| crystal | symmetry | system | functional | volume per atom [Å³/atom] |
|---|---|---|---|---|
| orthorhombic Mo5Ru3 | Cmmm | - | r2SCAN | 15.0 |
| triclinic Lu3CuO6 | P-1 | - | HSE12 | 12.2 |
| tetragonal MgPt2In | P4/mmm | - | PET-MAD-S 1.6 (machine-learned potential) | 16.5 |
| orthorhombic Ir2CuPtAl4 | C222 | - | HISS | 13.6 |
| orthorhombic Ti2VZn | Cmmm | - | HSE06 | 15.4 |
| monoclinic Mg3TaNb2N6 | C2/m | - | r2SCAN+SOC | 10.4 |
| cubic MgZnIn | F-43m | - | r2SCAN+D4 | 21.3 |
| tetragonal BaRu2GeAs | I4mm | - | HSE06 | 20.8 |
| orthorhombic ordered TiSi0.5Ge0.5 | Cmmm | - | r2SCAN-L | 15.3 |
| monoclinic AuGeAs2 | C2/m | - | HSE06 | 20.2 |
| trigonal Zr4In2BO | P-3m1 | - | PBEsol | 18.2 |
| hexagonal Cd5Zn | P-6m2 | - | HSE06 | 21.0 |
| TiP2O6F2 | P-3m1 | +1.5% biaxial strain in the (0001) plane | HSE06+D3 | 13.0 |
| tetragonal Cd5OSe4 | I-4m2 | - | r2SCAN+D3(BJ) | 25.2 |
| cubic ordered Sr0.25Ca0.75O | P-43m | - | rigid-ion Morse (force field) | 19.6 |
| orthorhombic RbCsAuBi | Ama2 | - | mBEEF | 44.2 |
| orthorhombic ordered Hf0.5Ti0.5B2 | Immm | - | optB86b-vdW | 9.3 |
| Ti2V | Cmcm | - | HSE06 | 15.7 |
| VTiCN | R3m | at 5 GPa | SevenNet-l3i5 (machine-learned potential) | 9.2 |
| tetragonal ZnTiN2 | I-42d | - | PBEsol | 11.8 |
| tetragonal Mg3Y2La | P4/mmm | - | PBEsol | 27.5 |
| γ′-Ni3Al | Pm-3m | -0.8% biaxial strain in the (001) plane | r2SCAN+rVV10 | 10.8 |
| BeHF | I212121 | - | PET-MAD-S 1.6 (machine-learned potential) | 10.5 |
| SrYGa4 | I-4m2 | - | LDA | 21.6 |